Formula  Symmetry  Functional  Remark  Density of states within about 0.2 eV of the Fermi energy [states/eV per atom]
BaAg2Ga3  #191  optB88-vdW  doubtful  0.432